- Sc4Ir3Ag (P4/mmm), neutral Ag vacancy, 32-atom cell: OFR2 (remark: doubtful) density of states within about 0.4 eV of the Fermi level 0.476 states/eV per atom
- PdAg3 (Pmmn), (100) surface, 11.6 Å film: PBEsol surface energy 1.14 J/m2
- Na2AuCoO4 (Amm2), (010) surface plane, 3.6 Å film: HSE06 (remark: not the ground state) electron affinity 2.20 eV
- Ga6P2As3Sb (Cm), (010) surface plane, 17.9 Å film: LDA ionization energy 4.86 eV